r²SCAN+rVV10 run on Mg₃NF₃(100) (Pm3̄m) with an Al(100) (Fm3̄m) overlayer (remark: this method failed a lab check: work of separation) finished: separation work = 0.91 J m⁻²
r²SCAN+rVV10 run on InI(010) (Cmcm) with a ZnTe(110) (F4̄3m) overlayer finished: separation work = 0.22 J m⁻², shortest interatomic distance across the interface = 2.74 Å, dipole-induced potential shift at the interface = 0.35 eV
r²SCAN+rVV10 run on NbRuSb(100) (F4̄3m) with a NbPd₃(001) (I4/mmm) overlayer (remark: this method failed a lab check: work of separation) finished: separation work = 3.63 J m⁻²
r²SCAN+rVV10 run on BaMoO₄(001) (I4₁/a) with a MgPd(100) (Pm3̄m) overlayer (remark: this method failed a lab check: work of separation) finished: separation work = 0.76 J m⁻²
r²SCAN+rVV10 run on TiH₂(101) (I4/mmm) with a SrHg(110) (Pm3̄m) overlayer finished: separation work = 1.21 J m⁻², shortest interatomic distance across the interface = 2.26 Å, work function difference (SrHg minus TiH₂) = -1.34 eV
r²SCAN+rVV10 run on Ia-3 In2O3(110) on R-3 MgTiO3(10-14) finished: separation work = 1.56 J m⁻², shortest interatomic distance across the interface = 1.91 Å, dipole-induced potential shift at the interface = -0.58 eV
r²SCAN+rVV10 run on CuPd(110)/ZrN(110) finished: ideal work of separation (W_sep) = 3.34 J m⁻², metal–substrate work of adhesion Wa (not exceeding 2σ_metal) = 3.34 J m⁻², equilibrium contact angle = 45 °, separation between the metal and substrate slabs = 2.00 Å
r²SCAN+rVV10 run on Fm-3m LiCl(100) on Pnma Ba3GeO(010) finished: separation work = 0.34 J m⁻², shortest interatomic distance across the interface = 1.77 Å, dipole-induced potential shift at the interface = -0.73 eV
r²SCAN+rVV10 run on P21/c Pb2O3(100) on P-4m2 AlInP2(112) [zincblende (110)] finished: separation work = 1.16 J m⁻², shortest interatomic distance across the interface = 1.77 Å, dipole-induced potential shift at the interface = -1.11 eV
r²SCAN+rVV10 run on Al(111) (Fm3̄m) with a TmIn₃(111) (Pm3̄m) overlayer finished: separation work = 1.53 J m⁻², shortest interatomic distance across the interface = 2.77 Å, work function difference (TmIn₃ minus Al) = 0.01 eV
r²SCAN+rVV10 run on MgB₇(011) (Imma) with a Te(101̄0) (P3₁21) overlayer finished: separation work = 1.44 J m⁻², shortest interatomic distance across the interface = 2.26 Å, dipole-induced potential shift at the interface = -0.52 eV
r²SCAN+rVV10 run on TiSb₂(112) (I4/mcm) with a W₅Si₃(101) (I4/mcm) overlayer finished: separation work = 2.65 J m⁻², shortest interatomic distance across the interface = 2.56 Å, work function difference (W₅Si₃ minus TiSb₂) = 0.27 eV
r²SCAN+rVV10 run on Sb(0001)/TaN-terminated ε-TaN-type TaN(0001) finished: ideal work of separation (W_sep) = 0.67 J m⁻², metal–substrate work of adhesion Wa (not exceeding 2σ_metal) = 0.60 J m⁻², equilibrium contact angle = 0 °, separation between the metal and substrate slabs = 2.77 Å
r²SCAN+rVV10 run on AlP(110) (F4̄3m) with a RbPrSe₂(101̄4) (R3̄m) overlayer finished: separation work = 0.44 J m⁻², shortest interatomic distance across the interface = 2.48 Å, dipole-induced potential shift at the interface = -1.08 eV
r²SCAN+rVV10 run on Au(001)/Re-terminated ReB₂(0001) finished: ideal work of separation (W_sep) = 3.69 J m⁻², metal–substrate work of adhesion Wa (not exceeding 2σ_metal) = 2.79 J m⁻², equilibrium contact angle = 0 °, separation between the metal and substrate slabs = 2.24 Å
r²SCAN+rVV10 run on TlAlF₄(001) (P4/mmm) with a Dy(101̄0) (P6₃/mmc) overlayer (remark: this method failed a lab check: work of separation) finished: separation work = 1.59 J m⁻²
r²SCAN+rVV10 run on AlAs(110) (F4̄3m) with a LaVO₄(010) (P2₁/c) overlayer finished: separation work = 1.27 J m⁻², shortest interatomic distance across the interface = 1.84 Å, dipole-induced potential shift at the interface = -1.40 eV
r²SCAN+rVV10 run on YScO₃(110) (Pnma) with a ZnO(101̄0) (P6₃mc) overlayer finished: separation work = 1.53 J m⁻², shortest interatomic distance across the interface = 1.97 Å, dipole-induced potential shift at the interface = 0.71 eV
r²SCAN+rVV10 run on ZrOS(110) (P2₁3) with a Ca₃PN(110) (Pm3̄m) overlayer finished: separation work = 1.25 J m⁻², shortest interatomic distance across the interface = 1.90 Å, dipole-induced potential shift at the interface = -2.05 eV
r²SCAN+rVV10 run on InGaAs₂(100) (P4̄m2) [zincblende (110)] with an Ag₂O₃(010) (Fdd2) overlayer finished: separation work = 3.93 J m⁻², shortest interatomic distance across the interface = 1.68 Å, dipole-induced potential shift at the interface = 1.21 eV
r²SCAN+rVV10 run on P63/m Nb3S4(10-10) on P42/mnm MoO2(001) finished: separation work = 1.76 J m⁻², shortest interatomic distance across the interface = 1.97 Å, work function difference (Nb₃S₄ minus MoO₂) = -0.68 eV
r²SCAN+rVV10 run on Imma SiB3(010) on P63mc KSnAs(10-10) finished: separation work = 1.18 J m⁻², shortest interatomic distance across the interface = 2.54 Å, dipole-induced potential shift at the interface = 1.32 eV
r²SCAN+rVV10 run on Ru(0001)/PbF₂(110) (remark: this method failed a lab check: a work of adhesion's change between two substrates) finished: ideal work of separation (W_sep) = 0.84 J m⁻², metal–substrate work of adhesion Wa (not exceeding 2σ_metal) = 0.84 J m⁻², equilibrium contact angle = 138 °
r²SCAN+rVV10 run on Ir(111)/BaF₂(110) (remark: this method failed a lab check: a work of adhesion's change between two substrates) finished: ideal work of separation (W_sep) = 0.52 J m⁻², metal–substrate work of adhesion Wa (not exceeding 2σ_metal) = 0.52 J m⁻², equilibrium contact angle = 145 °
r²SCAN+rVV10 run on Ca₄As₂O(001) (I4/mmm) with a Hf(101̄0) (P6₃/mmc) overlayer (remark: this method failed a lab check: work of separation) finished: separation work = 1.50 J m⁻²
r²SCAN+rVV10 run on BN(110) (F4̄3m) with a Ru(101̄1) (P6₃/mmc) overlayer (remark: this method failed a lab check: work of separation) finished: separation work = 2.55 J m⁻²
r²SCAN+rVV10 run on AgYTe₂(001) (P4̄2₁m) with a Co₂Si(100) (Pnma) overlayer (remark: this method failed a lab check: work of separation) finished: separation work = 2.02 J m⁻²
r²SCAN+rVV10 run on P42/mnm TaO2(100) on R-3c IrF3(0001) (remark: this method failed a lab check: work of separation) finished: separation work = 2.74 J m⁻²
r²SCAN+rVV10 run on P63/mmc Dy(10-10) on P4/mbm KAlF4(001) (remark: this method failed a lab check: work of separation) finished: separation work = 0.19 J m⁻²
r²SCAN+rVV10 run on CuPd(110)/SnO₂(100) (remark: this method failed a lab check: a work of adhesion's change between two substrates) finished: ideal work of separation (W_sep) = 1.37 J m⁻², metal–substrate work of adhesion Wa (not exceeding 2σ_metal) = 1.37 J m⁻², equilibrium contact angle = 107 °
r²SCAN+rVV10 run on Si(100) (Fd3̄m) with a CdCN₂(011̄2) (R3̄m) overlayer finished: separation work = 1.42 J m⁻², shortest interatomic distance across the interface = 1.79 Å, dipole-induced potential shift at the interface = -1.44 eV
r²SCAN+rVV10 run on Pm-3m TmMg(110) on P42/mnm TiO2(110) (remark: this method failed a lab check: work of separation) finished: separation work = 3.01 J m⁻²